Simulation summary

We ran r²SCAN+rVV10 on a Cl atom (bonded to 2 In of the surface) of reacted ZrCl4 (split into Cl3Zr (on In and O) and Cl (on In)) on adsorbate-free In$_{2}$O$_{3}$(111) in the bixbyite structure (coverage 0.56 per nm²) (remark: other products may be lower) and found that its minimum Cl–In bond distance to the substrate is 2.67 Å, its length of the longest bond from chlorine to surface indium is 2.82 Å and its height relative to the topmost heavy atom of the surface before adsorption is 0.8 Å.

We ran ωB97M-V//ωB97X-D3(BJ) on gaseous La(NEtMe)2 (name: bis(ethylmethylamido)lanthanum) (remark: not checked against measurements) and found that its IP_ad (cation rearranges during geometry optimization) is 4.35 eV.

When a single Br atom on a pristine freestanding 1H-WS$_{2}$ monolayer is calculated with r²SCAN+rVV10 (remark: barely checked against measurements), the E$_{b}$ (most stable site, vs. free atom, positive when bound) is 0.68 eV and the formation energy at the deepest site with ½ Br$_{2}$ as reference is 0.47 eV.

We ran r²SCAN ΔSCF on HSE06 geometries on a Si atom (bonded to 3 O at 1.59 Å and 1 Cl at 2.12 Å; bonded to the added Cl; 1.8 Å into the amorphous SiO2 from the interface) at an O vacancy with added Cl (charge +1; 0.4 Å into the amorphous SiO2 from the interface) in a stack of model 2 of an amorphous SiO$_{2}$ film on amorphous InGaZnO$_{4}$ (remark: atoms' shifts narrowly missed their lab check; one small model of the interface; includes a wider rearrangement of the stack; the frozen core made Si's shifts 12% too large in test molecules) and found that its core-level shift (CLS) of Si 2p from its mean binding energy inside the pristine (defect-free) amorphous SiO$_{2}$ is 0.95 eV.

When Li on Zn's site next to interstitial F in InGaZnO4 (P2/m) (with its cations ordered, net spin 3 μB at charge +1 and 2 μB at charge 0, in a metastable form at charge 0) is calculated with HISS (remark: the same atoms are lower as another defect; such values missed their lab check), the effective phonon energy ħΩ in charge state +1, along the +1/0 configuration coordinate is 24 meV, the Franck–Condon shift d$_{FC}$ in charge state 0, from the geometry of charge state +1 is 1.60 eV, the S (q = 0, from the q = +1 geometry) is 49, the effective phonon energy ħΩ in charge state 0, along the +1/0 configuration coordinate is 30 meV and the PL FWHM (0 K, electron capture, initial charge +1) is 0.50 eV.

We ran transition-state theory on r²SCAN+rVV10 on the etch step (*Ge)2(*GeH)Ge(OH) + HCl(g) → (*Ge)2GeCl(OH) + *GeH2 (HCl breaking the Ge-Ge dimer bond) on (100)-oriented germanium (2×1 surface, 1 OH + 1 H on each dimer, all OH on one side of the dimer row) (at the Ge that starts bonded to O at 1.80, Ge at 2.44, Ge at 2.45 and Ge at 2.51 Å, whose 2.51 Å bond breaks, 1.28 nm² cell) (remark: this method missed its lab check on barriers; a higher saddle may lie on the way; a lower path may exist; a proton is already shared or passed in the adsorbed state) and found that its base-10 logarithm of the first-order rate constant in s⁻¹ for reaction of the adsorbed reactant at 25 °C is -12.3, its base-10 logarithm of the first-order rate constant in s⁻¹ for reaction of the adsorbed reactant at 250 °C is -1.2 and its base-10 logarithm of the first-order rate constant in s⁻¹ for reaction of the adsorbed reactant at 600 °C is 4.7.

We ran RPBE//rev-vdW-DF2 on the reaction cyclo[C(CH2CH3)CH(O)CHCHCH]* → (EtCp)* + O* on Rh(100) (remark: not checked against measurements) and found that its reaction energy with each species adsorbed separately is -0.84 eV.

When one B atom on free-standing pristine monolayer 1H-WSe2 is calculated with RPBE-D3(0) on r²SCAN+rVV10 geometries (remark: barely checked against measurements; a lower site may be missing), the E$_{b}$ (most stable site, vs. free atom, positive when bound) is 3.08 eV.

We ran PBEsol on the band of the symmetric C-H stretch of CH3 bonded to C (one mode per cell) at the reacting site after the step O-H* + ZnEt2 → O-ZnEt* + C2H6 on hydroxylated (-111)-oriented monoclinic HfO$_{2}$ surface with 2.3 × 10¹⁴ terminal and 2.3 × 10¹⁴ bridging OH per cm² (1.3 nm² cell) (remark: not checked against measurements; the product may have lower forms) and found that its I$_{IR}$ per cell (E ⊥ surface) is 0.8 km/mol.

When wurtzite AlN with Y on 33.3% of the cation sites ((0001) film at +1% biaxial strain, one quasi-random Al32Y16N48 cell, lowest unconstrained path found for polarization reversal in 48 formula units) is calculated with LDA (remark: not checked against measurements), the transition-state energy for polarization switching, relative to the initial polar state is 35.0 meV per formula unit.

We ran binary-encounter-Bethe (BEB) theory on G0W0 levels//ωB97X-D3(BJ) on gaseous Mo(NMe2)3 (name: tris(dimethylamido)molybdenum) (remark: not checked against measurements) and found that its maximum total electron ionization cross section σ$_{max}$ is 33.8 Å² and its electron energy at the peak of the ionisation cross section is 71 eV.

We ran rev-vdW-DF2 on decomposition of adsorbed CHCHCHCHC to adsorbed CHCHCHC and adsorbed CH on the Pt(111) surface (remark: this method missed its lab check) and found that its forward activation barrier from the adsorbed reactant is 1.28 eV.

We ran rev-vdW-DF2 on Si$_{2}$Cl$_{6}$ adsorbed on silicon-terminated Mo$_{3}$Si(110) after deposition of 8.9 at./nm² of silicon (1.35 nm² cell) (remark: this method missed its lab check on clean surfaces) and found that its energy of adsorption (negative = exothermic) is -0.61 eV.

When one impact of a neutral 25 eV Ar atom on β-Si$_{3}$N$_{4}$(0001) carrying 6.0 nm⁻² NH$_{2}$ and 6.0 nm⁻² NH, NH$_{2}$-to-F exchanged at 6.0 nm⁻² (incident along the normal, on a line that passes 0.14 Å from H 0.7 Å above the top and 0.53 Å from N 0.2 Å below the top, slab at 0 K, at the moment of the greatest force on the projectile) is calculated with r²SCAN molecular dynamics (remark: the total energy wasn't well conserved; one trajectory, not a mean), the kinetic energy of the projectile is 7.86 eV.

When Au-doped Σ3 (112)[1-10] symmetric tilt grain boundary in bcc Mo (one solute atom per 0.73 nm²) is calculated with r²SCAN (remark: not checked against measurements), the energy change on moving the solute from a substitutional site in bulk Mo to its most stable site on either fracture surface is -2.10 eV.

We ran r²SCAN-D4/SMD//B3LYP-D4 on the aqueous cleavage of the Si-B bond of SiF3-BH3⁻ (a cluster model of boron-doped silicon) by water (3 further explicit waters, in pure water, associative path) (remark: this method missed its lab check; the change with temperature is unreliable) and found that its log10 of the per-bond transition state theory rate in s⁻¹ at 80 °C in pure H2O is -6.7 and its log10 of the per-bond transition state theory rate in s⁻¹ at 160 °C in pure H2O is -4.7.